crystal & space group & case & method & result \\
\hline
SnScNaCl$_{6}$ & P$\bar{3}$1c & recoil-free γ-ray resonance absorption by tin-119 & r2SCAN+rVV10 & Sn Mössbauer shift δ (w.r.t. CaSnO$_{3}$ or SnO$_{2}$) 4.37 mm/s; Sn quadrupole splitting -0.04 mm/s; principal EFG component V$_{zz}$ at the Sn site 0.47 ×10²¹ V/m²; asymmetry parameter η of the Sn EFG tensor 0.00 \\
Sn$_{2}$Pt$_{3}$Pd$_{2}$ & C2/m & recoil-free γ-ray resonance absorption by tin-119 & DFT (r2SCAN) & Sn Mössbauer shift δ (w.r.t. CaSnO$_{3}$ or SnO$_{2}$) 1.45 mm/s; Sn quadrupole splitting 0.60 mm/s; principal EFG component V$_{zz}$ at the Sn site -7.23 ×10²¹ V/m²; asymmetry parameter η of the Sn EFG tensor 0.14 \\
SnTi$_{4}$C$_{3}$ & P6$_{3}$/mmc & recoil-free γ-ray resonance absorption by tin-119 & DFT (r2SCAN) & Sn Mössbauer shift δ (w.r.t. CaSnO$_{3}$ or SnO$_{2}$) 2.03 mm/s; Sn quadrupole splitting 2.36 mm/s; principal EFG component V$_{zz}$ at the Sn site -28.5 ×10²¹ V/m²; asymmetry parameter η of the Sn EFG tensor 0.00 \\
Bi$_{2}$SnY & P4/mmm & recoil-free γ-ray resonance absorption by tin-119 & r2SCAN+rVV10 & Sn Mössbauer shift δ (w.r.t. CaSnO$_{3}$ or SnO$_{2}$) 2.86 mm/s; Sn quadrupole splitting 3.04 mm/s; principal EFG component V$_{zz}$ at the Sn site -36.6 ×10²¹ V/m²; asymmetry parameter η of the Sn EFG tensor 0.00 \\
SnCoCeH$_{2}$ & P6$_{3}$/mmc & recoil-free γ-ray resonance absorption by tin-119 & DFT (r2SCAN) & Sn Mössbauer shift δ (w.r.t. CaSnO$_{3}$ or SnO$_{2}$) 1.88 mm/s; Sn quadrupole splitting -2.03 mm/s; principal EFG component V$_{zz}$ at the Sn site 24.5 ×10²¹ V/m²; asymmetry parameter η of the Sn EFG tensor 0.01 \\
ordered Sn$_{0.5}$Ge$_{0.5}$O$_{2}$ & I4$_{1}$md & recoil-free γ-ray resonance absorption by tin-119 & DFT (r2SCAN) & Sn Mössbauer shift δ (w.r.t. CaSnO$_{3}$ or SnO$_{2}$) 0.02 mm/s; Sn quadrupole splitting -0.71 mm/s; principal EFG component V$_{zz}$ at the Sn site 8.27 ×10²¹ V/m²; asymmetry parameter η of the Sn EFG tensor 0.42 \\
SnHfMnO$_{6}$ & P4$_{2}$nm & recoil-free γ-ray resonance absorption by tin-119 & DFT (r2SCAN) & Sn Mössbauer shift δ (w.r.t. CaSnO$_{3}$ or SnO$_{2}$) 0.09 mm/s; Sn quadrupole splitting 0.41 mm/s; principal EFG component V$_{zz}$ at the Sn site 4.31 ×10²¹ V/m²; asymmetry parameter η of the Sn EFG tensor 0.98 \\
SnNi$_{5}$S & P4/mmm & recoil-free γ-ray resonance absorption by tin-119 & DFT (r2SCAN) & Sn Mössbauer shift δ (w.r.t. CaSnO$_{3}$ or SnO$_{2}$) 1.25 mm/s; Sn quadrupole splitting 0.09 mm/s; principal EFG component V$_{zz}$ at the Sn site -1.14 ×10²¹ V/m²; asymmetry parameter η of the Sn EFG tensor 0.00 \\
SnZnIr$_{2}$ & I4/mmm & recoil-free γ-ray resonance absorption by tin-119 & DFT (r2SCAN) & Sn Mössbauer shift δ (w.r.t. CaSnO$_{3}$ or SnO$_{2}$) 0.99 mm/s; Sn quadrupole splitting 0.35 mm/s; principal EFG component V$_{zz}$ at the Sn site -4.26 ×10²¹ V/m²; asymmetry parameter η of the Sn EFG tensor 0.00 \\
SnInY$_{4}$C$_{2}$ & P$\bar{6}$m2 & recoil-free γ-ray resonance absorption by tin-119 & DFT (r2SCAN) & Sn Mössbauer shift δ (w.r.t. CaSnO$_{3}$ or SnO$_{2}$) 2.29 mm/s; Sn quadrupole splitting 3.43 mm/s; principal EFG component V$_{zz}$ at the Sn site -41.3 ×10²¹ V/m²; asymmetry parameter η of the Sn EFG tensor 0.00 \\
Y3RuIn3Sn2 & P-62m & 119Sn Mössbauer spectrum & DFT (r2SCAN) & Sn Mössbauer shift δ (w.r.t. CaSnO$_{3}$ or SnO$_{2}$) 1.79 mm/s; Sn quadrupole splitting 1.03 mm/s; principal EFG component V$_{zz}$ at the Sn site -12.4 ×10²¹ V/m²; asymmetry parameter η of the Sn EFG tensor 0.00 \\
NiSnSe4 & Imma & 119Sn Mössbauer spectrum & DFT (r2SCAN) & Sn Mössbauer shift δ (w.r.t. CaSnO$_{3}$ or SnO$_{2}$) 1.47 mm/s; Sn quadrupole splitting 0.20 mm/s; principal EFG component V$_{zz}$ at the Sn site -2.38 ×10²¹ V/m²; asymmetry parameter η of the Sn EFG tensor 0.25 \\
Sn$_{2}$NbTi$_{5}$ & I4/mmm & recoil-free γ-ray resonance absorption by tin-119 & DFT (r2SCAN) & Sn Mössbauer shift δ (w.r.t. CaSnO$_{3}$ or SnO$_{2}$) 1.69 mm/s; Sn quadrupole splitting 0.85 mm/s; principal EFG component V$_{zz}$ at the Sn site -10.3 ×10²¹ V/m²; asymmetry parameter η of the Sn EFG tensor 0.07 \\
SnCu$_{2}$Ba & P6$_{3}$/mmc & recoil-free γ-ray resonance absorption by tin-119 & DFT (r2SCAN) & Sn Mössbauer shift δ (w.r.t. CaSnO$_{3}$ or SnO$_{2}$) 1.53 mm/s; Sn quadrupole splitting -0.11 mm/s \\
LaZnSn & P-6m2 & 119Sn Mössbauer spectrum & DFT (r2SCAN) & Sn Mössbauer shift δ (w.r.t. CaSnO$_{3}$ or SnO$_{2}$) 1.69 mm/s; Sn quadrupole splitting 0.44 mm/s; principal EFG component V$_{zz}$ at the Sn site -5.36 ×10²¹ V/m²; asymmetry parameter η of the Sn EFG tensor 0.00 \\
Rh5Zn2SnB2 & P4/mbm & 119Sn Mössbauer spectrum & DFT (r2SCAN) & Sn Mössbauer shift δ (w.r.t. CaSnO$_{3}$ or SnO$_{2}$) 1.41 mm/s; Sn quadrupole splitting -0.93 mm/s; principal EFG component V$_{zz}$ at the Sn site 11.2 ×10²¹ V/m²; asymmetry parameter η of the Sn EFG tensor 0.00 \\
Zn2Ga8Sn & Cmmm & 119Sn Mössbauer spectrum & DFT (r2SCAN) & Sn Mössbauer shift δ (w.r.t. CaSnO$_{3}$ or SnO$_{2}$) 2.88 mm/s; Sn quadrupole splitting -0.26 mm/s; principal EFG component V$_{zz}$ at the Sn site 3.07 ×10²¹ V/m²; asymmetry parameter η of the Sn EFG tensor 0.27 \\
SnAlTi$_{4}$N$_{2}$ & P$\bar{6}$m2 & recoil-free γ-ray resonance absorption by tin-119 & DFT (r2SCAN) & Sn Mössbauer shift δ (w.r.t. CaSnO$_{3}$ or SnO$_{2}$) 1.93 mm/s; Sn quadrupole splitting 2.14 mm/s; principal EFG component V$_{zz}$ at the Sn site -25.8 ×10²¹ V/m²; asymmetry parameter η of the Sn EFG tensor 0.00 \\
Ba2Ir2In3Sn & Cm & 119Sn Mössbauer spectrum & DFT (r2SCAN) & Sn Mössbauer shift δ (w.r.t. CaSnO$_{3}$ or SnO$_{2}$) 1.84 mm/s; Sn quadrupole splitting -0.91 mm/s; principal EFG component V$_{zz}$ at the Sn site 10.7 ×10²¹ V/m²; asymmetry parameter η of the Sn EFG tensor 0.38 \\
Sn$_{2}$UK$_{2}$S$_{6}$ & C2/m & recoil-free γ-ray resonance absorption by tin-119 & r2SCAN+rVV10 & Sn Mössbauer shift δ (w.r.t. CaSnO$_{3}$ or SnO$_{2}$) 3.68 mm/s; Sn quadrupole splitting -0.20 mm/s; principal EFG component V$_{zz}$ at the Sn site 2.37 ×10²¹ V/m²; asymmetry parameter η of the Sn EFG tensor 0.34 \\
Sn$_{2}$PdSr & Cmcm & recoil-free γ-ray resonance absorption by tin-119 & DFT (r2SCAN) & Sn Mössbauer shift δ (w.r.t. CaSnO$_{3}$ or SnO$_{2}$) 2.12 mm/s; Sn quadrupole splitting -0.97 mm/s; principal EFG component V$_{zz}$ at the Sn site 11.4 ×10²¹ V/m²; asymmetry parameter η of the Sn EFG tensor 0.37 \\
IrSnCaO$_{6}$ & P$\bar{3}$1c & recoil-free γ-ray resonance absorption by tin-119 & DFT (r2SCAN) & Sn Mössbauer shift δ (w.r.t. CaSnO$_{3}$ or SnO$_{2}$) 0.34 mm/s; Sn quadrupole splitting -0.51 mm/s; principal EFG component V$_{zz}$ at the Sn site 6.17 ×10²¹ V/m²; asymmetry parameter η of the Sn EFG tensor 0.04 \\
Ca2MgSn2 & P4/mbm & 119Sn Mössbauer spectrum & DFT (r2SCAN) & Sn Mössbauer shift δ (w.r.t. CaSnO$_{3}$ or SnO$_{2}$) 1.99 mm/s; Sn quadrupole splitting 1.43 mm/s; principal EFG component V$_{zz}$ at the Sn site -16.5 ×10²¹ V/m²; asymmetry parameter η of the Sn EFG tensor 0.52 \\
Sn$_{2}$GaMg$_{6}$ & Immm & recoil-free γ-ray resonance absorption by tin-119 & DFT (r2SCAN) & Sn Mössbauer shift δ (w.r.t. CaSnO$_{3}$ or SnO$_{2}$) 1.82 mm/s; Sn quadrupole splitting 0.16 mm/s; principal EFG component V$_{zz}$ at the Sn site -1.92 ×10²¹ V/m²; asymmetry parameter η of the Sn EFG tensor 0.39 \\